With optB88-vdW on rev-vdW-DF2 geometries, we obtain for an ordered monolayer of the thiol C11H24OS (R-SH → RS* + ½ H2, R = 11-hydroxyundecyl) on bare Ag(111) (5.56 molecules per nm², 2 per cell) (remark: not checked against measurements; noisy by about 0.05 eV) a WF of the uncoated surface of 4.79 eV.
Calculations on an ordered monolayer of the thiol C11H24S (R-SH → RS* + ½ H2, R = undecyl) on bare Al(111) surface (4.84 molecules per square nanometre, with 1 in the computational cell) with optB88-vdW on rev-vdW-DF2 geometries (remark: not checked against measurements; noisy by about 0.05 eV) yield a WF of the uncoated surface of 4.26 eV.